With r²SCAN, we obtain for Pd8BiTe2 (space group C2/m) an ε2^inter(0.5 eV) of 76, an ε2^inter(0.75 eV) of 63, an ε2^inter(1 eV) of 48, an ε2^inter(1.25 eV) of 36, an ε2^inter(1.5 eV) of 28 and an ε2^inter(2 eV) of 18.

Calculations on YRh₃As (space group I4mm, no. 107) with r²SCAN yield an ε2^inter(0.5 eV) of 65, an ε2^inter(0.75 eV) of 44, an ε2^inter(1 eV) of 55, an ε2^inter(1.25 eV) of 42, an ε2^inter(1.5 eV) of 31 and an ε2^inter(2 eV) of 21.

Calculations on PrCo2P2 (space group I4/mmm) with r²SCAN yield an ε2^inter(3 eV) of 9.8 and an ε2^inter(5 eV) of 11.

Calculations on ScFe₄In (space group F-43m, no. 216) with r²SCAN yield an ε2^inter(3 eV) of 14 and an ε2^inter(5 eV) of 6.4.

Calculations on Sc3MgRh4 (space group R-3m) with r²SCAN yield an ε2^inter(0.5 eV) of 39, an ε2^inter(0.75 eV) of 51, an ε2^inter(1 eV) of 51, an ε2^inter(1.25 eV) of 32, an ε2^inter(1.5 eV) of 20 and an ε2^inter(2 eV) of 11.

With r²SCAN, we obtain for ZrAuZnSn (space group Pmmm, no. 47) an ε2^inter(0.5 eV) of 27, an ε2^inter(0.75 eV) of 24, an ε2^inter(1 eV) of 22, an ε2^inter(1.25 eV) of 18, an ε2^inter(1.5 eV) of 18 and an ε2^inter(2 eV) of 21.

With r²SCAN, we obtain for Sc3PtCu2In3 (space group P-62m) an ε2^inter(3 eV) of 10 and an ε2^inter(5 eV) of 8.6.

With r²SCAN, we obtain for Au₂GaSn₈ (space group C2/m, no. 12) an ε2^inter(3 eV) of 10 and an ε2^inter(5 eV) of 3.6.

With r²SCAN, we obtain for Ti₃Mo₃B₄ (space group Amm2, no. 38) an ε2^inter(0.5 eV) of 49, an ε2^inter(0.75 eV) of 26, an ε2^inter(1 eV) of 28, an ε2^inter(1.25 eV) of 32, an ε2^inter(1.5 eV) of 27 and an ε2^inter(2 eV) of 28.

With r²SCAN, we obtain for PtAg₄Au₃ (space group C2/m, no. 12) an ε2^inter(3 eV) of 7.2 and an ε2^inter(5 eV) of 4.7.

Calculations on SrCo₂Al₉ (space group P6/mmm, no. 191) with r²SCAN yield an ε2^inter(0.5 eV) of 4.5, an ε2^inter(0.75 eV) of 7.2, an ε2^inter(1 eV) of 18, an ε2^inter(1.25 eV) of 23, an ε2^inter(1.5 eV) of 24 and an ε2^inter(2 eV) of 34.

With r²SCAN, we obtain for Pd6AlSb2 (space group P-62m) an ε2^inter(0.5 eV) of 50, an ε2^inter(0.75 eV) of 45, an ε2^inter(1 eV) of 37, an ε2^inter(1.25 eV) of 23, an ε2^inter(1.5 eV) of 28 and an ε2^inter(2 eV) of 26.

With r²SCAN, we obtain for Hf₆Zn₅In (space group Immm, no. 71) an ε2^inter(3 eV) of 14 and an ε2^inter(5 eV) of 7.2.

With r²SCAN, we obtain for RuRh6Pt5 (space group Immm) an ε2^inter(0.5 eV) of 227, an ε2^inter(0.75 eV) of 102, an ε2^inter(1 eV) of 65, an ε2^inter(1.25 eV) of 49, an ε2^inter(1.5 eV) of 41 and an ε2^inter(2 eV) of 27.

Calculations on Ca₃Hf₂ZrP₆ (space group C2/m, no. 12) with r²SCAN yield an ε2^inter(3 eV) of 5.9 and an ε2^inter(5 eV) of 9.9.

With r²SCAN, we obtain for Ni₅Zn₂Sb (space group I4/mmm, no. 139) an ε2^inter(0.5 eV) of 59, an ε2^inter(0.75 eV) of 44, an ε2^inter(1 eV) of 35, an ε2^inter(1.25 eV) of 37, an ε2^inter(1.5 eV) of 29 and an ε2^inter(2 eV) of 15.